Within DFT-PBEsol, CoTa8Si3 (P422, tetragonal) is found to have a formation energy of -0.55 eV/atom.
Co6Fe9B2 (I41/amd, tetragonal) was studied in DFT-r2SCAN, where its formation energy equals -0.22 eV/atom.
Within DFT-PBEsol, YRu2Si2 (I4/mmm) is found to have a formation energy of -0.93 eV/atom.
Sc3MnN4 (Pm-3m, cubic) was studied in DFT-r2SCAN, where its formation energy equals -1.75 eV/atom.